DFT results

Ti₃VO₈ (space group P6₃mc, no. 186) by r2SCAN meta-GGA => net moment 0.08 μB/atom
TiReS₄ (space group P-6m2, no. 187), constrained to the TiReSe₄ lattice by DFT (PBE) => net moment 0.02 μB/atom
Co₂NiCu (space group Pmm2, no. 25), -3.6% (001) biaxial strain, out-of-plane dimension fixed by DFT (PBE) => net moment 0.92 μB/atom
MoCo (space group P-6m2, no. 187) by DFT (PBE) => net moment 0.32 μB/atom
MnCoSn₂O₆ (space group R3, no. 146), -3.6% (0001) biaxial strain, out-of-plane dimension fixed by DFT (PBEsol) => net moment 0.19 μB/atom
cubic VO, ε_biax = -1.5% in the (110) plane by DFT-LDA => net moment 0.00 μB/atom
Cs4Mn3CoF12 (space group R-3m) by r2SCAN meta-GGA => net moment 0.10 μB/atom
6H-RbNiF₃ by PBE+U => net moment 0.00 μB/atom; vs measured: saturation moment per atom 0.152 μB (6H hexagonal perovskite, 4.2 K)
HfNb2VO8 (space group Cmmm), +1.6% uniaxial strain along [001], other dimensions held by optB86b-vdW => net moment 0.24 μB/atom
LiMoP2O8 (space group P3) by DFT (PBE) => net moment 0.08 μB/atom
FeSbO₄ (space group F222, no. 22), ε_biax = +1.6% in the (100) plane by LDA+U => net moment 0.00 μB/atom
K2CuNiF6 (space group P4mm) by PBE+U => net moment 0.00 μB/atom
Sc₂Cr₉IrPt₂ (space group Cmcm, no. 63) by DFT (PBE) => net moment 0.00 μB/atom
AgCo₂ (space group P-3m1, no. 164) by DFT (PBE) => net moment 1.12 μB/atom
RhCo₃ (space group Cmmm, no. 65) by DFT (PBE) => net moment 1.44 μB/atom
LiPd₂CrO₄ (space group Pmmn, no. 59) by r2SCAN meta-GGA => net moment 0.38 μB/atom